Task: estimate the DFT-PBE result for CuInO (space group Cmme).
Answer: lattice parameter a 6.008 Å, cell parameter along the b axis 8.357 Å, theoretical density 5.803 g/cm3 and mean nearest-neighbour (NN) spacing 2.019 Å

Q: What does DFT (r2SCAN) give for rutile HfO2 (space group P42/mnm)?
A: The lattice parameter a is 4.838 Å, the c is 3.220 Å, the theoretical density is 9.273 g/cm3 and the mean nearest-neighbour (NN) spacing is 2.087 Å.
Experiment gives HfO2 (phase not stated) a density of 10 g/cm³.

Task: estimate the DFT-PBEsol result for BrKO3 (space group R3m).
Answer: lattice parameter a 5.927 Å, c 8.206 Å, theoretical density 3.333 g/cm3 and mean nearest-neighbour (NN) spacing 1.915 Å
As measured, it has a = 6.011, c = 8.152 Å and a density of 3.27 g/cm³.

Task: estimate the DFT-PBEsol result for OsRuB4 (space group Pmm2) (+1% biaxial strain in the (001) plane).
Answer: lattice parameter a 2.885 Å, cell parameter along the b axis 4.695 Å, c 4.026 Å, theoretical density 10.19 g/cm3, mean nearest-neighbour (NN) spacing 1.949 Å and shortest center-to-vertex distance in the Ru coordination polyhedron 2.158 Å

Task: estimate the DFT-PBEsol result for GeSb2Se2Te2 (space group Imm2).
Answer: lattice parameter a 5.813 Å, cell parameter along the b axis 5.884 Å, c 11.68 Å, theoretical density 6.062 g/cm3 and mean nearest-neighbour (NN) spacing 2.720 Å

Q: What does DFT-PBE give for S5TaV (space group I4mm) (at 3 GPa)?
A: The lattice parameter a is 6.306 Å, the c is 10.64 Å, the theoretical density is 3.080 g/cm3, the mean nearest-neighbour (NN) spacing is 2.202 Å, the shortest center-to-vertex distance in the Ta coordination polyhedron is 2.229 Å and the maximum first-shell Ta–neighbour separation r_max is 2.333 Å.

Q: What does PBE+U give for BrGd5O10Sb2 (space group C2/m)?
A: The lattice parameter a is 12.43 Å, the cell parameter along the b axis is 5.743 Å, the c is 9.017 Å and the angle between the a and c axes of the conventional cell is 113.6 deg.

Task: estimate the rev-vdW-DF2 result for ordered PbS0.375Se0.625 (space group Pm) (+0.8% biaxial strain in the (001) plane).
Answer: lattice parameter a 4.340 Å, cell parameter along the b axis 8.678 Å, c 12.20 Å, theoretical density 7.767 g/cm3, mean nearest-neighbour (NN) spacing 2.998 Å and shortest center-to-vertex distance in the Pb coordination polyhedron 2.953 Å

Task: estimate the DFT-PBEsol result for BaNb2O6Pb (space group P4mm) (+2% biaxial strain in the (001) plane).
Answer: lattice parameter a 5.868 Å, c 4.016 Å, theoretical density 7.521 g/cm3, mean nearest-neighbour (NN) spacing 2.179 Å, shortest center-to-vertex distance in the Nb coordination polyhedron 1.997 Å and maximum first-shell Nb–neighbour separation r_max 2.075 Å

Task: estimate the DFT-PBEsol result for Pt6Si6Ti (space group P6/mmm) (at 10 GPa).
Answer: lattice parameter a 5.351 Å, c 7.606 Å, theoretical density 12.21 g/cm3, mean nearest-neighbour (NN) spacing 2.456 Å and mean bond length between the Ti site and its 2 nearest neighbours 2.589 Å

Q: What does DFT-PBE give for Au6NiRb4Si2 (space group R-3m)?
A: The lattice parameter a is 6.602 Å and the c is 26.94 Å.

Task: estimate the DFT-PBEsol result for CoCu5Ni4 (space group P-6m2) (at 20 GPa).
Answer: lattice parameter a 2.400 Å, c 19.96 Å, theoretical density 10.20 g/cm3, mean nearest-neighbour (NN) spacing 2.400 Å, shortest center-to-vertex distance in the Co coordination polyhedron 2.400 Å and maximum first-shell Co–neighbour separation r_max 2.443 Å

Task: estimate the DFT-PBE result for B3Ga4P7 (space group Cm).
Answer: lattice parameter a 15.85 Å, cell parameter along the b axis 3.566 Å, c 8.828 Å, theoretical density 3.804 g/cm3, mean nearest-neighbour (NN) spacing 2.112 Å and angle between the a and c axes of the conventional cell 112.5 deg

Q: What does DFT-PBEsol give for cubic perovskite CrF3K (at 6 GPa)?
A: The lattice parameter a is 4.033 Å, the theoretical density is 3.748 g/cm3, the mean nearest-neighbour (NN) spacing is 2.184 Å, the shortest center-to-vertex distance in the F coordination polyhedron is 2.017 Å, the maximum first-shell F–neighbour separation r_max is 2.017 Å and the ΔV/V is -6.402 %.

Q: What does rev-vdW-DF2 give for GaGe2S5Sc (space group P3m1) (at 8 GPa)?
A: The lattice parameter a is 3.597 Å, the c is 14.28 Å, the theoretical density is 4.360 g/cm3, the mean nearest-neighbour (NN) spacing is 2.489 Å, the shortest center-to-vertex distance in the Sc coordination polyhedron is 2.442 Å and the maximum first-shell Sc–neighbour separation r_max is 2.636 Å.

Q: What does DFT-PBEsol give for ordered In0.75Ga0.25P0.75As0.25 (space group Pmm2) (-1.2% biaxial strain in the (001) plane)?
A: The lattice parameter a is 4.055 Å, the cell parameter along the b axis is 8.141 Å, the c is 5.884 Å, the theoretical density is 4.976 g/cm3, the mean nearest-neighbour (NN) spacing is 2.463 Å and the shortest center-to-vertex distance in the In coordination polyhedron is 2.531 Å.

Task: estimate the DFT-PBEsol result for MoSi6TiZr (space group P2).
Answer: lattice parameter a 4.755 Å, cell parameter along the b axis 6.577 Å, c 4.757 Å, theoretical density 5.172 g/cm3, mean nearest-neighbour (NN) spacing 2.550 Å and angle between the a and c axes of the conventional cell 119.4 deg

Q: What does DFT (r2SCAN) give for TaNb2VO10 (space group Pm) (+1% uniaxial strain along [010])?
A: The lattice parameter a is 3.947 Å, the cell parameter along the b axis is 3.808 Å, the c is 12.61 Å, the theoretical density is 5.062 g/cm3, the mean nearest-neighbour (NN) spacing is 1.827 Å and the shortest center-to-vertex distance in the V coordination polyhedron is 1.600 Å.

Task: estimate the DFT-PBE result for SZn (space group P3m1).
Answer: lattice parameter a 3.850 Å, c 31.46 Å, theoretical density 4.005 g/cm3, mean nearest-neighbour (NN) spacing 2.358 Å and shortest interatomic distance involving Zn 2.358 Å
In the lab, SZn (phase not stated) shows a density of 4 g/cm³ (powder, typical pigment grade).

Task: estimate the DFT (r2SCAN) result for CdO3Zn2 (space group P3m1).
Answer: lattice parameter a 3.316 Å, c 8.356 Å, theoretical density 6.076 g/cm3 and mean nearest-neighbour (NN) spacing 1.997 Å

Q: What does DFT-PBE give for FeGdPt (space group Imma)?
A: The lattice parameter a is 5.087 Å, the cell parameter along the b axis is 5.571 Å, the c is 7.588 Å, the theoretical density is 12.61 g/cm3, the mean nearest-neighbour (NN) spacing is 2.753 Å and the shortest center-to-vertex distance in the Gd coordination polyhedron is 3.040 Å.

Q: What does DFT-PBEsol give for C3TaTiW (space group C2)?
A: The lattice parameter a is 5.333 Å, the cell parameter along the b axis is 9.252 Å, the c is 3.082 Å, the theoretical density is 12.00 g/cm3 and the mean nearest-neighbour (NN) spacing is 2.164 Å.

Task: estimate the DFT-PBE result for ordered GaP0.2As0.4Sb0.4 (space group R3m) (at 4.5 GPa).
Answer: lattice parameter a 4.066 Å, c 49.97 Å, theoretical density 5.383 g/cm3, mean nearest-neighbour (NN) spacing 2.443 Å, shortest center-to-vertex distance in the As coordination polyhedron 2.428 Å and maximum first-shell As–neighbour separation r_max 2.472 Å

Q: What does DFT-PBEsol give for Y2HfGeO7 (space group Cm)?
A: The lattice parameter a is 6.857 Å, the cell parameter along the b axis is 9.258 Å, the c is 5.270 Å, the theoretical density is 5.474 g/cm3, the mean nearest-neighbour (NN) spacing is 1.908 Å and the angle between the a and c axes of the conventional cell is 101.2 deg.